An ordered monolayer of the alkyne C8H6 (Si-H* + R-C≡CH → Si-CH=CHR*, R = phenyl) on H-terminated Si(111) (one H per surface Si atom) (coverage 5.21 molecules nm⁻², 2 per surface cell) was studied in r2SCAN+rVV10 on rev-vdW-DF2 geometries (remark: this kind of calculation missed its lab check; such changes were mostly too negative), where its change in work function on coating (the step in the vacuum level, with no band bending) equals -1.18 eV. An ordered monolayer of the thiol C12H26S (R-SH → RS* + ½ H2, R = dodecyl) on pristine (111) facet of Rh (coverage 5.36 molecules nm⁻², 1 per surface cell) was studied in rev-vdW-DF2 (remark: this kind of calculation missed its lab check; such changes were mostly too negative), where its change in work function on coating equals -2.02 eV. An ordered monolayer of the aminosilane C15H35NSi (O-H* + R-SiMe2(NMe2) → O-SiMe2R* + HNMe2, R = undecyl) on α-Al2O3(0001) (hydroxylated, 15.3 μ-OH/nm²) (coverage 2.04 molecules nm⁻², 2 per surface cell) was studied in rev-vdW-DF2 (remark: this kind of calculation missed its lab check; such changes were mostly too negative), where its change in work function on coating (the step in the vacuum level, with no band bending) equals 0.27 eV. Within optB88-vdW on rev-vdW-DF2 geometries, an ordered monolayer of the thiol C10H5F17S (R-SH → RS* + ½ H2, R = 1H,1H,2H,2H-perfluorodecyl) on pristine (110) facet of W (coverage 3.54 molecules nm⁻², 1 per surface cell) (remark: this kind of calculation missed its lab check; such changes were mostly too negative; noisy by about 0.05 eV) is found to have a change in work function on coating of -0.01 eV. Within rev-vdW-DF2, an ordered monolayer of the carboxylic acid C9H18O2 (R-COOH → RCOO* + ½ H2, R = octyl) on pristine (110) facet of Ta (coverage 5.21 molecules nm⁻², 2 per surface cell) (remark: this kind of calculation missed its lab check; such changes were mostly too negative; a carboxylate has bent over, and binds through its carbon too) is found to have a change in work function on coating of -1.61 eV. Within r2SCAN+rVV10 on rev-vdW-DF2 geometries, an ordered monolayer of the carboxylic acid C9H18O2 (R-COOH → RCOO* + H*, R = octyl, H* on a surface anion) on bare (101) surface of anatase TiO2 (coverage 5.17 molecules nm⁻², 2 per surface cell) (remark: this kind of calculation missed its lab check; such changes were mostly too negative) is found to have a change in work function on coating (the step in the vacuum level, with no band bending) of -1.06 eV. An ordered monolayer of the alcohol C8H18O (R-OH → RO* + ½ H2, R = octyl) on bare Ru(0001) (3.97 molecules per nm², 1 per cell) was studied in BEEF-vdW on rev-vdW-DF2 geometries (remark: this kind of calculation missed its lab check; such changes were mostly too negative), where its change in work function on coating equals -1.76 eV. An ordered monolayer of the amine C10H6F17N (R-NH2 → RNH2*, R = 1H,1H,2H,2H-perfluorodecyl) on clean Cu2O(111) surface (coverage 2.15 molecules nm⁻², 2 per surface cell) was studied in BEEF-vdW on rev-vdW-DF2 geometries (remark: this kind of calculation missed its lab check; such changes were mostly too negative; a non-stoichiometric surface may be more stable; includes a rearrangement of the surface), where its change in work function on coating (the step in the vacuum level, with no band bending) equals -1.20 eV. An ordered monolayer of the phosphonic acid C11H25O3P (R-PO(OH)2 → RPO3H* + H*, R = undecyl, H* on a surface anion) on pristine m-ZrO2(-111) (coverage 2.25 molecules nm⁻², 1 per surface cell) was studied in rev-vdW-DF2 (remark: this kind of calculation missed its lab check; such changes were mostly too negative; protons moved, so the layer isn't quite the equation's product), where its change in work function on coating (the step in the vacuum level, with no band bending) equals -1.08 eV. An ordered monolayer of the thiol C4H10S (R-SH → RS* + ½ H2, R = butyl) on pristine (110) facet of Mo (coverage 4.09 molecules nm⁻², 2 per surface cell) was studied in r2SCAN+rVV10 on rev-vdW-DF2 geometries (remark: this kind of calculation missed its lab check; such changes were mostly too negative), where its change in work function on coating equals -2.01 eV. An ordered monolayer of the thiol C8H18S (R-SH → RS* + ½ H2, R = octyl) on pristine (111) facet of Au (coverage 4.58 molecules nm⁻², 1 per surface cell) was studied in r2SCAN+rVV10 on rev-vdW-DF2 geometries (remark: this kind of calculation missed its lab check; without the metal adatoms that real thiolates bind; such changes were mostly too negative; without the herringbone reconstruction), where its change in work function on coating equals -1.34 eV. An ordered monolayer of the phosphonic acid C10H6F17O3P (R-PO(OH)2 → RPO3* + H2, R = 1H,1H,2H,2H-perfluorodecyl) on pristine (111) facet of Cu (coverage 3.64 molecules nm⁻², 2 per surface cell) was studied in r2SCAN+rVV10 on rev-vdW-DF2 geometries (remark: this kind of calculation missed its lab check; such changes were mostly too negative), where its change in work function on coating equals 1.28 eV. Within optB88-vdW on rev-vdW-DF2 geometries, an ordered monolayer of the phosphonic acid C12H11O3P (R-PO(OH)2 → RPO3H* + H*, R = biphenyl-4-yl, H* on a surface anion) on pristine m-HfO2(-111) (coverage 4.58 molecules nm⁻², 2 per surface cell) (remark: this kind of calculation missed its lab check; such changes were mostly too negative; a proton has passed between the heads, so the equation gives their average form) is found to have a change in work function on coating (the step in the vacuum level, with no band bending) of -1.60 eV. An ordered monolayer of the sulfonic acid C12H26O3S (R-SO3H → RSO3* + H*, R = dodecyl, H* on a surface anion) on pristine m-WO3(001) (coverage 1.84 molecules nm⁻², 1 per surface cell) was studied in BEEF-vdW on rev-vdW-DF2 geometries (remark: this kind of calculation missed its lab check; such changes were mostly too negative; protons moved, so the layer isn't quite the equation's product), where its change in work function on coating (the step in the vacuum level, with no band bending) equals -0.60 eV. Within BEEF-vdW on rev-vdW-DF2 geometries, an ordered monolayer of the phosphonic acid C11H23O3P (R-PO(OH)2 → RPO3H* + ½ H2, R = undec-10-enyl) on bare Co(0001) (3.17 molecules per nm², 1 per cell) (remark: this kind of calculation missed its lab check; such changes were mostly too negative) is found to have a change in work function on coating of -0.80 eV. An ordered monolayer of the aminosilane C8H21NSi (O-H* + R-SiMe2(NMe2) → O-SiMe2R* + HNMe2, R = butyl) on α-quartz SiO2(0001) with 9.7 geminal silanols per nm² (3.25 molecules per nm², 2 per cell) was studied in r2SCAN+rVV10 on rev-vdW-DF2 geometries (remark: this kind of calculation missed its lab check; such changes were mostly too negative), where its change in work function on coating (the step in the vacuum level, with no band bending) equals -1.18 eV. Within r2SCAN+rVV10 on rev-vdW-DF2 geometries, an ordered monolayer of the thiol C8H18S (R-SH → RS* + ½ H2, R = octyl) on clean TiN(100) surface (coverage 3.2 molecules nm⁻², 2 per surface cell) (remark: this kind of calculation missed its lab check; such changes were mostly too negative) is found to have a change in work function on coating of 1.16 eV. Within BEEF-vdW on rev-vdW-DF2 geometries, an ordered monolayer of the thiol C8H18S (R-SH → RS* + H*, R = octyl, H* on a surface anion) on bare rutile SnO2(110) (coverage 3.11 molecules nm⁻², 2 per surface cell) (remark: this kind of calculation missed its lab check; sensitive to the slab's thickness; such changes were mostly too negative) is found to have a change in work function on coating (the step in the vacuum level, with no band bending) of -1.33 eV. An ordered monolayer of the thiol C10H5F17S (R-SH → RS* + H*, R = 1H,1H,2H,2H-perfluorodecyl, H* on a surface anion) on bare wurtzite ZnO(10-10) (coverage 1.99 molecules nm⁻², 1 per surface cell) was studied in rev-vdW-DF2 (remark: this kind of calculation missed its lab check; such changes were mostly too negative), where its change in work function on coating (the step in the vacuum level, with no band bending) equals -0.33 eV. An ordered monolayer of the silanetriol C4H12O3Si (O-H* + R-Si(OH)3 → O-Si(OH)2R* + H2O, R = butyl) on (0001)-oriented β-Si3N4 functionalized with OH (6.0 nm⁻²) and NH (6.0 nm⁻²) (coverage 2 molecules nm⁻², 1 per surface cell) was studied in BEEF-vdW on rev-vdW-DF2 geometries (remark: this kind of calculation missed its lab check; such changes were mostly too negative; the silanes aren't cross-linked), where its change in work function on coating (the step in the vacuum level, with no band bending) equals -0.34 eV.